Within PBEsol, a triangular 6-atom Co island on the (0001) surface of Co [P63/mmc] (unreconstructed, one layer high on the crystal's own sites, 6×6 cell, bounded by B steps (triangular microfacets)) is found to have a lowering of its energy by relaxation of 0.33 eV, a mean bond length within the island of 2.379 Å, a mean height above the clean terrace of 1.85 Å and a mean magnetic moment of the island's atoms of 1.84 μB.